Relaxed structures from a DFT study of these cases:
- a 2-atom Re cluster on monolayer 1T-PtSe2
- a single Re adatom on monolayer 1T-PtSe2
- a 3-atom Re cluster on monolayer 1T-PtSe2
- a 4-atom Re cluster on monolayer 1T-PtSe2
- a 5-atom Re cluster on monolayer 1T-PtSe2
- a 6-atom Re cluster on monolayer 1T-PtSe2

They can include metastable forms and reference structures, such as a clean host or a free molecule. Learned potentials proposed many of the starting structures, and made any amorphous part.

A slab (Pt16Re4Se32, net moment 1.5 μB), relaxed in PBEsol:
52
Lattice="14.8016 0 0 7.4008 12.8186 0 0 0 21.2933" pbc="T T F"
Se 18.232 8.339 1.85
Se 20.367 11.757 1.949
Se 12.938 5.322 2.024
Se 11.14 8.494 1.959
Se 14.762 8.485 1.951
Se 7.432 8.557 2.038
Se 16.614 11.73 1.971
Se 9.328 11.773 2.009
Se 12.952 11.766 2.021
Se 7.375 2.175 2.084
Se 11.106 2.182 2.053
Se 14.811 2.203 2.092
Se 9.226 5.346 2.073
Se 16.671 5.299 2.124
Se 3.688 2.17 2.161
Se 5.54 5.386 2.166
Pt 20.218 9.55 3.039
Pt 7.399 0.001 3.323
Pt 11.105 6.399 3.323
Pt 14.786 6.392 3.319
Pt 9.343 9.603 3.292
Pt 12.962 9.595 3.276
Pt 16.582 9.558 3.255
Pt 7.43 12.814 3.273
Pt 18.48 12.811 3.265
Pt 5.553 3.233 3.435
Pt 9.242 3.221 3.37
Pt 12.944 3.227 3.389
Pt 18.457 6.425 3.432
Pt 7.422 6.46 3.411
Pt 11.138 12.815 3.385
Pt 16.645 3.221 3.48
Se 18.475 10.641 4.513
Se 12.913 0.947 4.631
Se 9.259 1.051 4.608
Se 9.3 7.512 4.638
Se 12.952 7.481 4.596
Se 16.581 7.5 4.646
Se 11.175 10.667 4.638
Se 14.793 10.67 4.593
Se 5.587 1.06 4.682
Se 7.422 4.302 4.703
Se 11.091 4.29 4.666
Se 14.767 4.305 4.705
Se 5.541 7.653 4.687
Se 7.755 10.821 4.703
Se 1.852 0.963 4.761
Se 3.712 4.292 4.773
Re 5.772 9.999 5.716
Re 8.235 12.343 6.584
Re 20.84 12.438 6.732
Re 6.798 10.43 7.716

A slab (Pt16Re4Se32, net moment 1.5 μB), relaxed in rev-vdW-DF2:
52
Lattice="14.8747 0 0 7.4374 12.8819 0 0 0 21.3984" pbc="T T F"
Se 18.322 8.384 1.83
Se 11.199 8.531 1.931
Se 14.836 8.53 1.924
Se 11.161 2.19 2.034
Se 12.998 5.348 1.996
Se 7.453 8.612 2.042
Se 9.37 11.833 2.004
Se 13.015 11.828 2.004
Se 16.699 11.788 1.957
Se 20.466 11.801 1.959
Se 3.708 2.177 2.145
Se 7.412 2.184 2.068
Se 14.884 2.206 2.072
Se 16.753 5.324 2.095
Se 5.569 5.413 2.147
Se 9.273 5.37 2.051
Pt 20.314 9.602 3.098
Pt 7.436 0.001 3.339
Pt 11.159 6.431 3.332
Pt 14.858 6.423 3.323
Pt 9.393 9.648 3.306
Pt 13.03 9.641 3.283
Pt 16.662 9.601 3.265
Pt 7.47 12.877 3.304
Pt 18.569 12.872 3.288
Pt 5.581 3.25 3.448
Pt 9.289 3.236 3.383
Pt 13.01 3.247 3.393
Pt 7.458 6.492 3.424
Pt 18.546 6.457 3.438
Pt 11.194 12.877 3.406
Pt 16.728 3.24 3.485
Se 13.019 7.516 4.632
Se 14.866 10.72 4.636
Se 18.532 10.701 4.601
Se 12.973 0.965 4.681
Se 5.616 1.067 4.73
Se 9.304 1.058 4.657
Se 7.459 4.324 4.747
Se 11.148 4.312 4.707
Se 14.841 4.328 4.743
Se 9.35 7.546 4.681
Se 16.66 7.534 4.683
Se 11.242 10.711 4.681
Se 1.864 0.98 4.82
Se 3.728 4.316 4.814
Se 5.567 7.675 4.761
Se 7.819 10.88 4.774
Re 20.678 10.066 5.78
Re 8.258 12.428 6.687
Re 20.93 12.528 6.822
Re 6.786 10.486 7.805

A slab (Pt16Re5Se32, net moment 1 μB), relaxed in r2SCAN+rVV10:
53
Lattice="14.7368 0 0 7.3684 12.7624 0 0 0 21.2" pbc="T T F"
Se 18.21 8.318 1.832
Se 9.285 11.754 1.787
Se 14.69 2.339 1.936
Se 11.18 8.372 1.912
Se 3.701 2.168 2.001
Se 12.853 5.295 2.05
Se 16.536 5.287 1.97
Se 7.282 8.499 2.004
Se 14.707 8.48 1.952
Se 12.945 11.694 1.966
Se 16.589 11.695 2.015
Se 20.225 11.694 1.969
Se 7.4 2.146 2.068
Se 11.068 2.17 2.115
Se 5.547 5.317 2.075
Se 9.217 5.332 2.128
Pt 14.761 0.086 3.115
Pt 9.298 9.546 3.1
Pt 3.714 0.006 3.248
Pt 20.074 9.513 3.21
Pt 16.576 3.216 3.336
Pt 18.357 6.317 3.332
Pt 14.718 6.369 3.307
Pt 12.92 9.549 3.294
Pt 16.541 9.513 3.279
Pt 14.755 12.752 3.349
Pt 11.058 0.006 3.371
Pt 5.536 3.19 3.38
Pt 9.214 3.203 3.439
Pt 12.898 3.224 3.446
Pt 7.328 6.407 3.422
Pt 11.083 6.37 3.423
Se 7.761 10.844 4.452
Se 1.852 0.993 4.596
Se 16.541 7.416 4.63
Se 11.047 10.649 4.571
Se 14.741 10.614 4.648
Se 13.003 0.917 4.75
Se 5.517 1.034 4.657
Se 9.209 1.049 4.72
Se 3.677 4.219 4.71
Se 14.766 4.284 4.7
Se 5.45 7.429 4.728
Se 12.931 7.461 4.676
Se 9.134 7.616 4.711
Se 18.341 10.659 4.695
Se 7.352 4.264 4.754
Se 11.047 4.26 4.803
Re 5.844 10.071 5.737
Re 8.138 9.101 6.516
Re 8.611 11.502 6.608
Re 21.151 12.151 6.662
Re 6.154 8.144 7.056

A slab (Pt16Re5Se32, net moment 2.9 μB), relaxed in r2SCAN+rVV10:
53
Lattice="14.7368 0 0 7.3684 12.7624 0 0 0 21.2" pbc="T T F"
Se 14.847 2.184 1.746
Se 10.914 2.197 1.774
Se 20.277 11.543 1.77
Se 12.895 5.567 1.892
Se 9.423 11.583 1.902
Se 11.072 8.507 2.045
Se 16.441 11.622 2.005
Se 3.722 2.091 2.07
Se 7.343 2.111 2.101
Se 5.52 5.313 2.113
Se 9.21 5.352 2.062
Se 16.563 5.362 2.066
Se 7.404 8.493 2.061
Se 14.736 8.496 2.073
Se 18.388 8.491 2.09
Se 12.885 11.707 2.081
Pt 12.9 3.28 2.951
Pt 7.439 12.723 2.973
Pt 18.358 12.718 3.083
Pt 16.556 3.177 3.315
Pt 5.535 9.57 3.342
Pt 5.519 3.183 3.434
Pt 9.214 3.2 3.352
Pt 7.374 6.384 3.419
Pt 11.076 6.417 3.381
Pt 14.707 6.412 3.394
Pt 18.407 6.378 3.429
Pt 9.255 9.575 3.38
Pt 12.897 9.575 3.386
Pt 16.541 9.551 3.424
Pt 11.069 12.726 3.398
Pt 14.707 12.744 3.429
Se 12.875 1.064 4.062
Se 1.715 1.005 4.626
Se 11.15 4.2 4.643
Se 14.625 4.179 4.632
Se 9.341 1.093 4.689
Se 3.627 4.223 4.721
Se 7.391 4.246 4.746
Se 9.217 7.45 4.745
Se 5.528 7.47 4.737
Se 12.887 7.459 4.732
Se 11.06 10.622 4.734
Se 7.362 10.742 4.659
Se 18.498 10.725 4.666
Se 5.512 1.062 4.776
Se 16.564 7.429 4.769
Se 14.716 10.624 4.751
Re 14.228 0.239 5.845
Re 12.882 2.671 5.842
Re 10.947 1.195 6.622
Re 19.45 12.045 6.587
Re 13.272 1.386 7.736

A slab (Pt16Re5Se32, net moment 1 μB), relaxed in r2SCAN+rVV10:
53
Lattice="14.7368 0 0 7.3684 12.7624 0 0 0 21.2" pbc="T T F"
Se 16.619 5.133 1.705
Se 18.605 8.546 1.692
Se 14.572 8.617 1.707
Se 5.773 5.17 1.921
Se 12.694 5.215 1.932
Se 16.561 11.934 1.936
Se 11.022 2.15 2.047
Se 3.725 2.108 2.111
Se 7.378 2.104 2.101
Se 14.718 2.121 2.091
Se 9.231 5.319 2.102
Se 7.408 8.485 2.089
Se 11.025 8.496 2.11
Se 9.214 11.7 2.14
Se 12.892 11.738 2.12
Se 20.256 11.726 2.08
Pt 3.77 6.323 2.919
Pt 14.659 6.345 2.901
Pt 16.566 9.665 2.902
Pt 20.237 9.553 3.33
Pt 7.389 0.02 3.438
Pt 11.029 0.034 3.384
Pt 14.724 0.006 3.438
Pt 5.565 3.189 3.426
Pt 9.209 3.189 3.409
Pt 12.861 3.199 3.388
Pt 16.575 3.225 3.356
Pt 7.391 6.348 3.413
Pt 11.049 6.352 3.425
Pt 12.922 9.56 3.373
Pt 3.687 0.009 3.467
Pt 9.207 9.566 3.456
Se 16.582 7.449 3.875
Se 5.381 7.391 4.642
Se 18.266 10.508 4.624
Se 12.878 1.075 4.75
Se 11.049 4.239 4.745
Se 3.645 4.4 4.679
Se 14.764 4.448 4.65
Se 13.044 7.41 4.67
Se 14.812 10.536 4.721
Se 7.305 10.612 4.739
Se 1.827 1.12 4.755
Se 5.529 1.068 4.803
Se 9.223 1.074 4.751
Se 7.384 4.247 4.761
Se 9.211 7.441 4.788
Se 11.089 10.613 4.769
Re 15.248 6.65 5.814
Re 17.921 6.693 5.815
Re 16.587 8.972 5.83
Re 16.319 6.247 7.779
Re 17.437 8.216 7.802

A slab (Pt16Re5Se32, net moment 1 μB), relaxed in r2SCAN+rVV10:
53
Lattice="14.7368 0 0 7.3684 12.7624 0 0 0 21.2" pbc="T T F"
Se 9.256 12.136 1.598
Se 20.202 12.116 1.606
Se 14.753 2.413 1.773
Se 11.001 2.143 2.015
Se 3.736 2.152 2.023
Se 12.865 5.428 1.984
Se 16.617 5.414 1.996
Se 7.366 8.267 1.958
Se 7.368 2.091 2.123
Se 11.055 8.4 2.06
Se 18.404 8.391 2.06
Se 14.742 8.557 2.071
Se 12.874 11.665 2.076
Se 16.598 11.659 2.083
Se 5.525 5.279 2.161
Se 9.211 5.279 2.151
Pt 9.185 9.667 2.927
Pt 20.276 9.684 2.892
Pt 14.73 0.278 2.987
Pt 12.892 3.274 3.232
Pt 3.629 0.035 3.296
Pt 11.104 0.029 3.307
Pt 16.589 3.269 3.257
Pt 14.74 6.416 3.332
Pt 9.218 3.135 3.444
Pt 12.861 9.535 3.401
Pt 16.612 9.53 3.411
Pt 14.735 12.708 3.413
Pt 5.524 3.134 3.453
Pt 3.667 6.334 3.482
Pt 11.078 6.333 3.467
Pt 7.376 6.271 3.557
Se 7.357 10.87 4.012
Se 1.769 1.127 4.527
Se 12.962 1.142 4.52
Se 14.732 4.277 4.592
Se 10.837 10.574 4.615
Se 18.63 10.569 4.641
Se 5.488 0.973 4.738
Se 9.244 0.98 4.738
Se 11.103 4.16 4.747
Se 12.919 7.429 4.733
Se 16.555 7.424 4.742
Se 14.735 10.593 4.737
Se 3.642 4.157 4.764
Se 7.372 4.108 4.856
Se 9.26 7.036 5.047
Se 5.5 7.095 5.022
Re 8.663 9.331 5.586
Re 6.03 9.384 5.574
Re 6.229 7.626 7.383
Re 8.478 7.582 7.373
Re 7.354 9.793 7.573

A slab (Pt16Re5Se32, net moment 1 μB), relaxed in r2SCAN+rVV10:
53
Lattice="14.7368 0 0 7.3684 12.7624 0 0 0 21.2" pbc="T T F"
Se 12.847 11.654 1.508
Se 9 11.479 1.553
Se 10.826 8.291 1.661
Se 20.457 11.585 1.651
Se 14.72 2.129 1.828
Se 7.305 8.39 1.833
Se 18.419 8.464 1.85
Se 3.777 2.255 1.862
Se 12.861 5.29 1.918
Se 16.552 5.349 1.91
Se 5.471 5.437 1.87
Se 14.842 8.529 1.947
Se 9.186 5.163 2.053
Se 16.57 11.629 2.092
Se 10.916 2.047 2.182
Se 7.348 2.242 2.195
Pt 10.962 12.706 2.738
Pt 12.864 9.577 2.938
Pt 9.123 9.471 3.07
Pt 5.539 9.558 3.097
Pt 18.64 12.601 3.112
Pt 7.419 12.702 3.057
Pt 14.428 12.735 3.141
Pt 16.572 3.21 3.168
Pt 11.028 6.36 3.235
Pt 14.711 6.376 3.235
Pt 12.885 3.163 3.252
Pt 7.327 6.345 3.271
Pt 18.368 6.396 3.275
Pt 16.537 9.497 3.448
Pt 5.456 3.216 3.455
Pt 9.19 3.2 3.608
Se 11.062 10.668 4.214
Se 2.009 1.038 4.388
Se 7.377 10.619 4.426
Se 12.995 0.971 4.482
Se 14.732 4.226 4.523
Se 5.499 7.487 4.539
Se 12.88 7.569 4.48
Re 5.011 0.856 4.59
Se 3.567 4.289 4.622
Se 9.197 7.437 4.551
Re 16.561 11.997 4.634
Se 11.173 4.323 4.705
Se 16.511 7.373 4.655
Re 14.257 10.731 4.706
Se 7.252 4.341 4.774
Se 18.498 10.461 4.828
Se 9.365 1.533 5.57
Re 7.212 0.329 5.726
Re 12.304 11.901 6.084
Se 15.62 11.073 6.768
Se 5.379 1.369 7.087

A slab (Pt16Re5Se32, net moment 3 μB), relaxed in r2SCAN+rVV10:
53
Lattice="14.7368 0 0 7.3684 12.7624 0 0 0 21.2" pbc="T T F"
Se 11.047 2.394 1.814
Se 10.976 8.423 1.829
Se 12.9 5.312 1.932
Se 18.431 8.404 1.89
Se 14.593 8.479 1.898
Se 14.748 2.119 2.022
Se 9.164 5.316 1.962
Se 16.537 5.284 1.997
Se 7.456 8.495 1.986
Se 20.259 11.662 2.011
Se 16.573 11.766 1.963
Se 3.7 2.139 2.074
Se 7.36 2.115 2.061
Se 5.553 5.327 2.071
Se 9.212 11.717 2.082
Se 12.937 11.722 2.099
Pt 16.487 9.532 3.126
Pt 11.07 0.118 3.176
Pt 11.046 6.386 3.241
Pt 9.229 3.241 3.322
Pt 12.883 3.245 3.297
Pt 3.687 6.363 3.344
Pt 14.674 6.376 3.292
Pt 5.562 9.496 3.267
Pt 12.829 9.549 3.281
Pt 9.261 9.568 3.343
Pt 3.701 0.009 3.4
Pt 7.41 0.021 3.421
Pt 5.541 3.199 3.4
Pt 16.57 3.192 3.37
Pt 7.423 6.391 3.373
Pt 22.095 12.76 3.38
Se 18.33 10.183 4.533
Se 12.848 1.098 4.643
Se 11.064 4.312 4.624
Se 9.279 7.449 4.645
Se 12.841 7.444 4.592
Se 16.553 7.472 4.625
Se 1.834 1.069 4.711
Se 5.544 1.071 4.737
Se 9.315 1.107 4.674
Se 3.672 4.268 4.699
Se 7.402 4.262 4.713
Se 14.714 4.27 4.671
Se 11.077 10.613 4.679
Se 5.585 7.441 4.784
Se 7.254 10.665 4.758
Se 14.93 10.691 4.816
Re 18.461 12.185 5.809
Re 17.584 8.863 6.489
Re 20.407 11.108 6.622
Re 16.642 10.948 6.653
Re 5.161 8.918 6.867

A slab (Pt16Re5Se32, net moment 1 μB), relaxed in r2SCAN+rVV10:
53
Lattice="14.7368 0 0 7.3684 12.7624 0 0 0 21.2" pbc="T T F"
Se 18.215 8.324 1.793
Se 16.524 5.277 1.931
Se 11.13 8.386 1.932
Se 14.694 8.469 1.915
Se 9.271 11.747 1.87
Se 7.4 2.15 2.04
Se 3.7 2.157 1.989
Se 14.672 2.271 1.966
Se 5.552 5.323 2.045
Se 12.928 11.696 1.96
Se 16.596 11.701 1.986
Se 20.271 11.684 2.022
Se 11.076 2.169 2.101
Se 9.212 5.337 2.112
Se 12.834 5.261 2.054
Se 7.296 8.542 2.055
Pt 0.056 0.058 3.227
Pt 16.535 9.51 3.237
Pt 20.07 9.515 3.224
Pt 9.296 9.584 3.187
Pt 3.718 0.014 3.278
Pt 16.573 3.208 3.312
Pt 18.349 6.321 3.288
Pt 14.707 6.359 3.279
Pt 12.913 9.547 3.274
Pt 14.755 12.755 3.321
Pt 11.055 0 3.36
Pt 5.538 3.194 3.355
Pt 9.211 3.202 3.417
Pt 7.329 6.408 3.413
Pt 11.076 6.363 3.414
Pt 12.891 3.217 3.451
Se 5.538 1.048 4.646
Se 1.882 1.071 4.622
Se 16.533 7.415 4.586
Se 14.741 10.611 4.614
Se 11.108 10.652 4.602
Se 7.846 10.877 4.645
Se 9.203 1.046 4.693
Se 3.673 4.229 4.672
Se 7.349 4.262 4.728
Se 14.773 4.282 4.688
Se 5.424 7.414 4.697
Se 12.93 7.458 4.659
Se 9.131 7.602 4.731
Se 18.303 10.648 4.67
Se 12.975 0.915 4.778
Se 11.036 4.258 4.791
Re 20.54 10.068 5.725
Re 8.014 8.987 6.612
Re 20.991 12.105 6.798
Re 8.404 11.337 6.986
Re 5.959 8.149 7.068

A slab (Pt16Re5Se32), relaxed in r2SCAN+rVV10:
53
Lattice="14.7368 0 0 7.3684 12.7624 0 0 0 21.2" pbc="T T F"
Se 3.782 2.183 1.755
Se 14.626 2.196 1.779
Se 9.212 11.569 1.779
Se 16.579 5.547 1.914
Se 13.092 11.585 1.914
Se 14.736 8.508 2.048
Se 18.396 8.483 2.048
Se 20.09 11.599 1.98
Se 16.543 11.688 2.046
Se 7.411 2.104 2.07
Se 11.025 2.111 2.095
Se 9.215 5.32 2.117
Se 12.904 5.338 2.081
Se 5.527 5.365 2.07
Se 7.34 8.492 2.096
Se 11.075 8.506 2.081
Pt 16.586 3.256 2.982
Pt 11.113 12.736 2.983
Pt 22.036 12.722 3.04
Pt 5.507 3.179 3.315
Pt 9.21 3.186 3.434
Pt 12.912 3.193 3.353
Pt 7.364 6.383 3.435
Pt 11.065 6.388 3.429
Pt 14.762 6.41 3.395
Pt 18.401 6.411 3.395
Pt 20.21 9.542 3.403
Pt 9.221 9.586 3.352
Pt 12.933 9.58 3.395
Pt 16.572 9.568 3.378
Pt 14.752 12.73 3.394
Pt 18.368 12.732 3.401
Se 1.804 1.044 4.11
Se 5.409 1.021 4.628
Se 13.037 1.063 4.647
Se 3.59 4.174 4.628
Se 7.438 10.758 4.645
Se 7.325 4.229 4.726
Se 11.087 4.24 4.742
Se 14.873 4.177 4.662
Se 9.215 7.482 4.742
Se 16.578 7.461 4.73
Se 14.75 10.627 4.731
Se 18.387 10.617 4.731
Se 11.054 10.791 4.664
Se 9.198 1.057 4.764
Se 5.514 7.436 4.766
Se 12.908 7.453 4.755
Re 3.235 0.303 5.931
Re 1.883 2.651 5.932
Re 14.685 1.241 6.567
Re 8.422 12.09 6.564
Re 2.322 1.345 7.807

A slab (Pt16Re5Se32, net moment 1 μB), relaxed in r2SCAN+rVV10:
53
Lattice="14.7368 0 0 7.3684 12.7624 0 0 0 21.2" pbc="T T F"
Se 16.578 5.142 1.708
Se 14.588 8.594 1.715
Se 18.575 8.595 1.705
Se 5.767 5.178 1.919
Se 12.697 5.207 1.943
Se 16.575 11.927 1.942
Se 3.72 2.108 2.097
Se 7.377 2.111 2.094
Se 11.029 2.141 2.059
Se 14.699 2.118 2.096
Se 9.228 5.319 2.095
Se 7.402 8.486 2.095
Se 11.027 8.494 2.106
Se 9.209 11.7 2.139
Se 12.894 11.728 2.108
Se 20.252 11.737 2.095
Pt 3.757 6.339 2.892
Pt 14.659 6.336 2.927
Pt 16.579 9.663 2.924
Pt 16.576 3.224 3.348
Pt 20.233 9.557 3.347
Pt 7.389 0.025 3.422
Pt 11.029 0.029 3.406
Pt 14.725 0.007 3.447
Pt 5.562 3.191 3.416
Pt 9.21 3.191 3.401
Pt 12.859 3.197 3.407
Pt 7.385 6.349 3.416
Pt 11.04 6.35 3.421
Pt 12.924 9.556 3.365
Pt 3.689 0.006 3.455
Pt 9.208 9.565 3.453
Se 16.593 7.44 3.911
Se 3.66 4.417 4.636
Se 5.372 7.383 4.632
Se 13.053 7.399 4.649
Se 1.836 1.123 4.748
Se 14.773 4.437 4.667
Se 14.855 10.521 4.655
Se 18.279 10.513 4.664
Se 7.314 10.61 4.746
Se 5.53 1.067 4.787
Se 9.214 1.081 4.752
Se 12.879 1.073 4.767
Se 7.38 4.247 4.756
Se 11.04 4.243 4.752
Se 9.209 7.44 4.785
Se 11.094 10.611 4.761
Re 15.272 6.646 5.849
Re 17.949 6.659 5.782
Re 16.613 8.975 5.849
Re 16.384 6.231 7.778
Re 17.524 8.203 7.779

A slab (Pt16Re5Se32, net moment 1 μB), relaxed in r2SCAN+rVV10:
53
Lattice="14.7368 0 0 7.3684 12.7624 0 0 0 21.2" pbc="T T F"
Se 12.832 11.657 1.521
Se 8.995 11.481 1.561
Se 10.835 8.29 1.663
Se 20.449 11.602 1.665
Se 14.726 2.125 1.837
Se 5.471 5.487 1.831
Se 7.295 8.39 1.832
Se 3.773 2.233 1.854
Se 12.87 5.284 1.918
Se 16.557 5.341 1.906
Se 14.849 8.518 1.947
Se 18.369 8.503 1.879
Se 9.189 5.163 2.047
Se 16.555 11.641 2.12
Se 10.94 2.045 2.163
Se 7.373 2.231 2.152
Pt 10.951 12.699 2.766
Pt 12.871 9.569 2.94
Pt 9.127 9.465 3.063
Pt 5.533 9.562 3.096
Pt 18.627 12.603 3.134
Pt 7.417 12.703 3.07
Pt 14.402 12.76 3.149
Pt 16.582 3.204 3.168
Pt 11.032 6.355 3.233
Pt 14.718 6.368 3.236
Pt 12.895 3.159 3.255
Pt 7.327 6.347 3.263
Pt 18.374 6.4 3.259
Pt 5.479 3.185 3.415
Pt 16.527 9.501 3.469
Pt 9.202 3.189 3.585
Se 11.066 10.659 4.228
Se 2.014 1.045 4.411
Se 7.38 10.609 4.424
Se 12.996 0.974 4.499
Se 14.743 4.222 4.526
Se 9.2 7.434 4.546
Se 5.496 7.489 4.531
Se 12.88 7.558 4.477
Se 3.601 4.279 4.592
Re 16.544 12.021 4.646
Re 4.966 0.859 4.658
Se 7.261 4.325 4.732
Se 11.175 4.317 4.698
Se 16.517 7.36 4.664
Re 14.223 10.76 4.681
Se 18.493 10.484 4.827
Se 9.366 1.549 5.577
Re 7.196 0.369 5.735
Re 12.322 11.897 6.113
Se 15.57 11.091 6.755
Se 5.357 1.37 7.142

A slab (Pt16Re5Se32, net moment 2.4 μB), relaxed in PBEsol:
53
Lattice="14.8016 0 0 7.4008 12.8186 0 0 0 21.2933" pbc="T T F"
Se 11.098 2.393 1.886
Se 18.52 8.429 1.887
Se 14.618 8.494 1.934
Se 16.624 11.827 1.947
Se 9.225 5.334 2.026
Se 12.945 5.322 1.998
Se 7.54 8.513 2.02
Se 11.026 8.491 1.954
Se 20.372 11.729 1.997
Se 7.397 2.141 2.108
Se 14.812 2.148 2.088
Se 3.713 2.152 2.135
Se 16.608 5.303 2.063
Se 5.584 5.356 2.128
Se 9.264 11.763 2.136
Se 12.973 11.766 2.142
Pt 11.117 0.097 3.147
Pt 16.547 9.574 3.071
Pt 5.599 9.545 3.209
Pt 12.936 3.251 3.345
Pt 11.098 6.41 3.294
Pt 14.735 6.4 3.325
Pt 12.895 9.598 3.338
Pt 3.716 0.013 3.429
Pt 7.437 0.019 3.41
Pt 5.567 3.219 3.425
Pt 9.271 3.248 3.36
Pt 16.644 3.21 3.411
Pt 3.707 6.403 3.36
Pt 7.46 6.42 3.403
Pt 9.298 9.618 3.401
Pt 22.192 12.812 3.387
Se 18.411 10.255 4.435
Se 9.364 1.073 4.64
Se 12.888 1.065 4.621
Se 11.109 4.321 4.642
Se 12.906 7.472 4.613
Se 16.632 7.534 4.578
Se 1.837 1.071 4.707
Se 5.578 1.076 4.722
Se 3.694 4.298 4.699
Se 7.433 4.282 4.712
Se 14.778 4.29 4.682
Se 5.592 7.532 4.726
Se 9.316 7.479 4.664
Se 7.28 10.685 4.704
Se 11.129 10.678 4.702
Se 14.974 10.714 4.721
Re 18.54 12.226 5.777
Re 17.657 8.934 6.396
Re 16.689 10.995 6.56
Re 20.484 11.136 6.568
Re 19.955 8.967 6.815

A slab (Pt16Re5Se32, net moment 2.4 μB), relaxed in rev-vdW-DF2:
53
Lattice="14.8747 0 0 7.4374 12.8819 0 0 0 21.3984" pbc="T T F"
Se 11.152 2.394 1.868
Se 11.068 8.523 1.91
Se 14.699 8.548 1.923
Se 18.608 8.476 1.879
Se 16.689 5.329 2.038
Se 9.27 5.355 1.996
Se 13.007 5.352 1.968
Se 7.57 8.561 2
Se 20.461 11.79 2.003
Se 16.717 11.886 1.967
Se 7.431 2.143 2.095
Se 3.733 2.161 2.116
Se 14.886 2.154 2.064
Se 5.607 5.378 2.104
Se 9.312 11.823 2.117
Se 13.044 11.827 2.133
Pt 16.628 9.617 3.113
Pt 11.175 0.096 3.209
Pt 5.628 9.591 3.236
Pt 12.999 3.271 3.346
Pt 11.149 6.443 3.296
Pt 14.803 6.431 3.329
Pt 12.953 9.645 3.345
Pt 3.735 0.013 3.446
Pt 7.476 0.021 3.443
Pt 5.593 3.233 3.439
Pt 16.726 3.226 3.418
Pt 9.317 3.265 3.366
Pt 3.724 6.43 3.37
Pt 7.498 6.448 3.403
Pt 9.348 9.663 3.403
Pt 22.304 12.879 3.403
Se 18.505 10.29 4.491
Se 12.965 7.511 4.646
Se 16.711 7.551 4.641
Se 9.403 1.099 4.712
Se 12.97 1.09 4.686
Se 3.71 4.319 4.742
Se 11.165 4.347 4.677
Se 14.849 4.312 4.718
Se 9.358 7.515 4.699
Se 11.182 10.726 4.743
Se 1.846 1.08 4.752
Se 5.603 1.083 4.776
Se 7.472 4.306 4.751
Se 5.627 7.557 4.773
Se 7.325 10.748 4.764
Se 15.053 10.776 4.809
Re 18.634 12.27 5.854
Re 17.753 8.964 6.484
Re 16.787 11.04 6.672
Re 20.587 11.182 6.657
Re 20.059 9 6.913

A slab (Pt16Re5Se32), relaxed in PBEsol:
53
Lattice="14.8016 0 0 7.4008 12.8186 0 0 0 21.2933" pbc="T T F"
Se 3.831 2.211 1.749
Se 14.67 2.22 1.775
Se 9.257 11.595 1.775
Se 16.65 5.596 1.965
Se 13.172 11.621 1.964
Se 20.163 11.641 2.032
Se 7.446 2.11 2.132
Se 5.55 5.394 2.132
Se 12.962 5.372 2.139
Se 11.134 8.539 2.139
Se 14.809 8.55 2.113
Se 18.469 8.523 2.118
Se 16.616 11.733 2.118
Se 11.067 2.116 2.153
Se 9.256 5.344 2.18
Se 7.365 8.527 2.153
Pt 16.66 3.278 2.934
Pt 11.169 12.789 2.934
Pt 22.129 12.776 2.999
Pt 5.533 3.195 3.332
Pt 12.971 3.204 3.361
Pt 14.826 6.441 3.433
Pt 18.482 6.437 3.433
Pt 9.261 9.631 3.361
Pt 12.991 9.619 3.432
Pt 16.646 9.611 3.42
Pt 20.3 9.584 3.441
Pt 14.816 12.787 3.433
Pt 18.45 12.789 3.441
Pt 9.251 3.2 3.467
Pt 7.396 6.411 3.467
Pt 11.113 6.416 3.461
Se 1.817 1.049 3.996
Se 5.4 1.021 4.585
Se 13.113 1.063 4.604
Se 3.584 4.166 4.584
Se 14.95 4.166 4.618
Se 7.476 10.825 4.604
Se 11.083 10.864 4.617
Se 7.355 4.247 4.726
Se 11.143 4.253 4.737
Se 9.254 7.524 4.736
Se 16.651 7.494 4.744
Se 14.815 10.673 4.744
Se 18.469 10.663 4.745
Se 9.238 1.064 4.772
Se 5.54 7.468 4.772
Se 12.962 7.484 4.762
Re 3.216 0.304 5.843
Re 1.872 2.633 5.843
Re 14.751 1.242 6.505
Re 8.452 12.153 6.506
Re 2.315 1.336 7.742

A slab (Pt16Re5Se32), relaxed in rev-vdW-DF2:
53
Lattice="14.8747 0 0 7.4374 12.8819 0 0 0 21.3984" pbc="T T F"
Se 3.841 2.217 1.752
Se 14.75 2.233 1.776
Se 9.309 11.658 1.776
Se 16.731 5.615 1.944
Se 13.228 11.682 1.945
Se 20.27 11.703 2.013
Se 7.48 2.124 2.112
Se 11.125 2.13 2.136
Se 5.58 5.416 2.112
Se 13.023 5.395 2.12
Se 7.407 8.57 2.136
Se 11.184 8.581 2.12
Se 14.88 8.591 2.085
Se 18.56 8.565 2.09
Se 16.698 11.791 2.09
Se 9.301 5.37 2.163
Pt 16.741 3.297 2.972
Pt 11.225 12.85 2.974
Pt 22.24 12.84 3.031
Pt 5.559 3.21 3.351
Pt 13.035 3.223 3.383
Pt 14.899 6.474 3.437
Pt 18.572 6.471 3.436
Pt 20.398 9.631 3.447
Pt 9.309 9.678 3.383
Pt 13.056 9.666 3.437
Pt 16.729 9.658 3.423
Pt 14.89 12.849 3.436
Pt 18.54 12.85 3.447
Pt 9.296 3.215 3.48
Pt 7.432 6.443 3.48
Pt 11.167 6.447 3.474
Se 1.829 1.057 4.055
Se 5.439 1.028 4.649
Se 3.609 4.196 4.648
Se 13.172 1.071 4.666
Se 15.011 4.201 4.686
Se 7.514 10.871 4.666
Se 11.144 10.899 4.687
Se 9.283 1.066 4.811
Se 7.391 4.267 4.774
Se 11.196 4.273 4.786
Se 5.564 7.506 4.811
Se 13.028 7.521 4.801
Se 16.733 7.532 4.777
Se 9.299 7.559 4.786
Se 14.889 10.726 4.777
Se 18.559 10.715 4.78
Re 3.224 0.301 5.934
Re 1.874 2.642 5.934
Re 14.815 1.245 6.599
Re 8.487 12.206 6.598
Re 2.333 1.349 7.839
